An In atom (bonded to 5 O; 3.58 Å from the defect) at interstitial H (charge +1; as a hydroxyl; nearest metals In at 2.7 Å, Zn at 2.8 Å, In at 2.8 Å, In at 3.1 Å and In at 3.1 Å) in a-InGaZnO4 (cooling rate 270 K/ps) was studied in DFT-r2SCAN (remark: such values missed their lab check, which had only other elements; a learned potential made the glass; includes a lasting rearrangement of the glass; the sign means little, as η is near 1), where its quadrupole coupling C_Q of ¹¹⁵In equals 275 MHz and its field-gradient asymmetry η equals 0.98.
An In atom (bonded to 6 O; 3.60 Å from the defect) at interstitial H (charge -1; as H on metal; nearest metals Zn at 1.6 Å, Zn at 1.9 Å, Zn at 2.8 Å, Zn at 3.0 Å and In at 3.1 Å) in amorphous In-Ga-Zn oxide (In:Ga:Zn = 2:1:3) was studied in DFT-r2SCAN (remark: such values missed their lab check, which had only other elements; a learned potential made the glass; the structure isn't a minimum in HSE06; usually not the lowest form at this charge; the sign means little, as η is near 1), where its quadrupole coupling C_Q of ¹¹⁵In equals 301 MHz and its field-gradient asymmetry η equals 0.94.
Within HSE06 on r²SCAN geometries, an In atom (bonded to 6 O; 3.08 Å from the defect) at an O vacancy holding two H (charge +2; as one H on metal and a hydroxyl; the missing O was bonded to 3 In and 1 Ga; nearest metals In at 2.1 Å, Ga at 2.1 Å, In at 2.4 Å, In at 2.6 Å and In at 3.3 Å) in amorphous InGaO_x (In/Ga = 2/1) (remark: such values missed their lab check, which had only other elements; a learned potential made the glass) is found to have a quadrupole coupling C_Q of ¹¹⁵In of 138 MHz.
An In atom (bonded to 6 O; 3.98 Å from the defect) at an O vacancy (charge 0; the missing O was bonded to 1 In, 1 Ga and 2 Zn; nearest metals Ga at 1.7 Å, Zn at 1.8 Å, Zn at 1.9 Å, In at 2.6 Å and Ga at 3.3 Å) in a-InGaZnO (In:Ga:Zn = 3:1:2) was studied in LAK on r²SCAN geometries (remark: such values missed their lab check, which had only other elements; a learned potential made the glass), where its quadrupole coupling C_Q of ¹¹⁵In equals 281 MHz.
Within HSE06 on r²SCAN geometries, an In atom (bonded to 5 O; 3.48 Å from the defect) at an O vacancy (charge +2; the missing O was bonded to 3 In; nearest metals In at 2.2 Å, In at 2.5 Å, Ga at 2.7 Å, Zn at 2.7 Å and Zn at 2.8 Å) in a-InGaZnO (In:Ga:Zn = 2:1:1) (remark: such values missed their lab check, which had only other elements; a learned potential made the glass; includes a lasting rearrangement of the glass) is found to have a quadrupole coupling C_Q of ¹¹⁵In of -66 MHz.
Within HSE06 on r²SCAN geometries, an In atom (bonded to 6 O; 3.42 Å from the defect) at an O vacancy holding two H (charge 0; as two H on metals; the missing O was bonded to 4 In; nearest metals In at 2.1 Å, In at 2.2 Å, In at 2.3 Å, In at 2.3 Å and In at 3.4 Å) in amorphous In-Ga-Zn oxide (In:Ga:Zn = 10:1:1) (remark: such values missed their lab check, which had only other elements; a learned potential made the glass) is found to have a quadrupole coupling C_Q of ¹¹⁵In of 129 MHz.
Within DFT-r2SCAN, an In atom (bonded to 4 O; 3.78 Å from the defect) at an O vacancy (charge 0; the missing O was bonded to 1 In and 2 Ga; nearest metals Ga at 1.6 Å, In at 2.2 Å, Ga at 3.1 Å, Ga at 3.7 Å and In at 3.8 Å) in amorphous InGaO_x (In/Ga = 1/1) (remark: such values missed their lab check, which had only other elements; a learned potential made the glass) is found to have a quadrupole coupling C_Q of ¹¹⁵In of -160 MHz and a field-gradient asymmetry η of 0.80.
Within LAK on r²SCAN geometries, an In atom (bonded to 6 O; 3.97 Å from the defect) at interstitial H (charge -1; as H on metal; nearest metals In at 1.8 Å, In at 1.9 Å, Ga at 2.8 Å, Ga at 3.0 Å and Ga at 3.7 Å) in amorphous In-Ga oxide (In:Ga = 3:1) (remark: such values missed their lab check, which had only other elements; a learned potential made the glass; usually not the lowest form at this charge) is found to have a quadrupole coupling C_Q of ¹¹⁵In of -142 MHz.
An In atom (bonded to 7 O at 2.05 to 2.55 Å) in a-InGaZnO (In:Ga:Zn = 4:1:1) (undefected host, quenched structure no. 3) was studied in LAK on r²SCAN geometries (remark: such values missed their lab check, which had only other elements; a learned potential made the glass), where its quadrupole coupling C_Q of ¹¹⁵In equals -323 MHz.
Within LAK on r²SCAN geometries, an In atom (bonded to 6 O at 2.09 to 2.31 Å) in a-InGaZnO (In:Ga:Zn = 3:1:1) (undefected host, quenched structure no. 4) (remark: such values missed their lab check, which had only other elements; a learned potential made the glass; the sign means little, as η is near 1) is found to have a quadrupole coupling C_Q of ¹¹⁵In of 187 MHz.
Within LAK on r²SCAN geometries, an In atom (bonded to 6 O at 2.18 to 2.24 Å) in a-InGaZnO (In:Ga:Zn = 5:1:6) (undefected host, quenched structure no. 2) (remark: such values missed their lab check, which had only other elements; a learned potential made the glass) is found to have a quadrupole coupling C_Q of ¹¹⁵In of 111 MHz.
Within HSE06 on r²SCAN geometries, an In atom (bonded to 6 O; 3.47 Å from the defect) at interstitial H (charge -1; as H on metal; nearest metals Zn at 1.6 Å, Zn at 1.7 Å, In at 3.0 Å, Zn at 3.3 Å and In at 3.4 Å) in amorphous In-Zn oxide (In:Zn = 2:1) (remark: such values missed their lab check, which had only other elements; a learned potential made the glass; usually not the lowest form at this charge) is found to have a quadrupole coupling C_Q of ¹¹⁵In of -226 MHz.